First-principles data

At the r2SCAN+D4 level, ordered Cd<sub>0.5</sub>Hg<sub>0.5</sub>S (R3m) (+1% axial strain in the [11-20] direction) shows a lowest optical phonon at the zone centre (negative if imaginary) of 27.59 cm⁻¹.
At the GGA-PBE level, GeSi3 (P2/m) (+1% uniaxial strain along [100], other dimensions held) shows a lowest optical phonon at the zone centre (negative if imaginary) of 77.40 cm⁻¹.
At the PET-OMat-S (machine-learned potential) level, CaYAl8 (Cmmm) shows a lowest optical phonon at the zone centre (negative if imaginary) of 60.85 cm⁻¹.
At the LDA level, ordered AlP<sub>0.5</sub>As<sub>0.5</sub> (P3m1) (under uniaxial strain of +3% in the [0001] direction, other dimensions fixed) shows a lowest optical phonon at the zone centre (negative if imaginary) of 51.18 cm⁻¹ and a mean electronic relative permittivity of 9.004.
At the PET-MAD-S 1.6+D3(BJ) (machine-learned potential) level, ZrSnS<sub>4</sub> (P2/m) (under 1 GPa pressure) shows a lowest optical phonon at the zone centre (negative if imaginary) of 61.75 cm⁻¹.
At the PBE+D3(BJ) level, gamma-In<sub>2</sub>S<sub>3</sub> (P-3m1) (-1% biaxial strain parallel to (0001)) shows a lowest optical phonon at the zone centre (negative if imaginary) of -83.18 cm⁻¹.
At the GFN1-xTB (tight binding) level, wurtzite AlAs (P63mc) shows a lowest optical phonon at the zone centre (negative if imaginary) of 38.26 cm⁻¹.
According to GGA-PBEsol, BiGaS<sub>3</sub> (R3c) has a lowest optical phonon at the zone centre (negative if imaginary) of 51.83 cm⁻¹.
According to r²SCAN, TaSi (P63/mmc) (at 4.5 GPa) has a lowest optical phonon at the zone centre (negative if imaginary) of 72.38 cm⁻¹.
According to GGA-PBEsol, Ga<sub>3</sub>P<sub>2</sub>As (P3m1) has a lowest optical phonon at the zone centre (negative if imaginary) of 60.22 cm⁻¹.
At the SevenNet-l3i5 (machine-learned potential) level, WC-type VN (+3% axial strain in the [1-100] direction) shows a lowest optical phonon at the zone centre (negative if imaginary) of 438.3 cm⁻¹.
According to SevenNet-l3i5 (machine-learned potential), Cs3NbO8 (I-42m) has a lowest optical phonon at the zone centre (negative if imaginary) of 33.47 cm⁻¹.
According to PBE+D3, Si3C5 (P-43m) has a lowest optical phonon at the zone centre (negative if imaginary) of 386.5 cm⁻¹.
According to PET-OMat-S (machine-learned potential), Fe<sub>3</sub>CoPt<sub>2</sub> (P3m1) has a lowest optical phonon at the zone centre (negative if imaginary) of -56.44 cm⁻¹.
At the PET-MAD-S 1.6 (machine-learned potential) level, B<sub>4</sub>NP<sub>3</sub> (R3m) shows a lowest optical phonon at the zone centre (negative if imaginary) of 181.7 cm⁻¹.
According to r²SCAN, TiCoBi (F-43m) (lattice parameters set to ZrCoBi values) (remark: doubtful) has a lowest optical phonon at the zone centre (negative if imaginary) of 172.9 cm⁻¹.
According to PET-MAD-S 1.6 (machine-learned potential), Al<sub>2</sub>AsN (P4/mmm) (-4.5% axial strain in the [100] direction) has a lowest optical phonon at the zone centre (negative if imaginary) of -360.8 cm⁻¹.
At the PET-MAD-S 1.6 (machine-learned potential) level, AlB2-type YB<sub>2</sub> (+2% biaxial strain parallel to (0001)) shows a lowest optical phonon at the zone centre (negative if imaginary) of 325.9 cm⁻¹.
According to GGA-PBEsol, ordered Ga<sub>0.5</sub>Al<sub>0.5</sub>P (Pmn2<sub>1</sub>) (+3% biaxial strain parallel to (001)) has a lowest optical phonon at the zone centre (negative if imaginary) of 99.39 cm⁻¹.
According to GGA-PBEsol, InBr (Cmcm) has a lowest optical phonon at the zone centre (negative if imaginary) of 23.09 cm⁻¹.
At the PET-OMat-S (machine-learned potential) level, Sc2Ag2Sn (P4/mbm) shows a lowest optical phonon at the zone centre (negative if imaginary) of 50.05 cm⁻¹.
According to MACE-MPA-0 (machine-learned potential), In3Ga3Sb2As4 (Pm) has a lowest optical phonon at the zone centre (negative if imaginary) of 36.60 cm⁻¹.
According to SevenNet-0 (machine-learned potential), Zr<sub>2</sub>VW<sub>3</sub> (Cmmm) has a lowest optical phonon at the zone centre (negative if imaginary) of 26.86 cm⁻¹.
At the SevenNet-0 (machine-learned potential) level, CuSbC<sub>2</sub>O<sub>6</sub> (R-3) shows a lowest optical phonon at the zone centre (negative if imaginary) of 69.15 cm⁻¹.
According to GGA-PBEsol, LaYGa<sub>2</sub>O<sub>6</sub> (P4/mmm) has a lowest optical phonon at the zone centre (negative if imaginary) of -147.8 cm⁻¹.
At the MACE-MPA-0 (machine-learned potential) level, Ag6InSn (P4/mmm) shows a lowest optical phonon at the zone centre (negative if imaginary) of 55.49 cm⁻¹.
At the GGA-PBEsol level, MoAg (Cmmm) shows a lowest optical phonon at the zone centre (negative if imaginary) of 84.22 cm⁻¹.
According to SevenNet-l3i5 (machine-learned potential), Ag<sub>2</sub>Cu<sub>7</sub>Sn<sub>2</sub>Bi (P3m1) (remark: doubtful: it relaxed to a cell whose proportions differ from the given one's by over 8%) has a lowest optical phonon at the zone centre (negative if imaginary) of 14.33 cm⁻¹.
At the GGA-PBE level, ordered Ga<sub>0.75</sub>Al<sub>0.25</sub>N (Cmmm) shows a lowest optical phonon at the zone centre (negative if imaginary) of 146.9 cm⁻¹.
At the LDA level, beta-GaSe shows a lowest optical phonon at the zone centre (negative if imaginary) of 11.71 cm⁻¹.
At the PET-OMat-S (machine-learned potential) level, LaNi<sub>3</sub>Pb<sub>2</sub> (P6/mmm) shows a lowest optical phonon at the zone centre (negative if imaginary) of -68.95 cm⁻¹.
At the GGA-PBEsol level, calcite-type GaBO<sub>3</sub> (R-3c) shows a lowest optical phonon at the zone centre (negative if imaginary) of 214.7 cm⁻¹, a mean electronic relative permittivity of 3.715, a long-wavelength refractive index (mean over directions) of 1.927 and a birefringence (extraordinary less ordinary index) of -0.113.